DD-r²SCANH with spin-orbit coupling predicts that K2SrBr4 (I-42d) has an excess of the least direct gap over the band gap by DD-r2SCANH of 0.00 eV.
DD-r²SCANH with spin-orbit coupling predicts that thallium calcium chloride (TlCaCl3) (Cmcm) has an excess of the least direct gap over the band gap by DD-r2SCANH of 0.30 eV.
DD-r²SCANH gives beryllium silicate (Be2SiO4) (I-4) an excess of the least direct gap over the band gap by DD-r2SCANH of 0.21 eV.
DD-r²SCANH with spin-orbit coupling gives Cs2(IO3)I (R3m) an excess of the least direct gap over the band gap by DD-r2SCANH of 0.03 eV.